Calculated properties

PBEsol+DMFT predicts that magnesium indium vanadium oxide (MgInVO4) (Imma) has a largest lasting moment of a d shell in the paramagnet of 1.964 μB and a largest instantaneous moment of a d shell of 2.148 μB.

SevenNet-l3i5 (machine-learned potential) predicts that NiCu2Al (P4/mmm) has a formation energy of -0.31 eV per atom.

HSE06 predicts that S substituting for Sb (site 6 of 8) in In3GaSb4 (Cm) (1 in 24) (remark: doubtful) has a substitution energy of 0.01 eV.

r2SCAN gives the (010) surface of magnesium zinc telluride (MgZn2Te3) (Cc) (film thickness 13.2 Å) an electron affinity of 3.16 eV.